DFT results

- amorphous InGaZnO4 of low density (5.53 g/cm³), In atom (bonded to 6 O; 3.46 Å from the defect) at interstitial H (charge +1; as a hydroxyl; nearest metals Ga at 2.4 Å, Ga at 2.5 Å, In at 2.7 Å, Ga at 2.8 Å and In at 3.5 Å): LAK on r2SCAN geometries (remark: such values missed their lab check, which had only other elements; a learned potential made the glass; the sign means little, as η is near 1) ¹¹⁵In quadrupolar coupling constant C_Q -141 MHz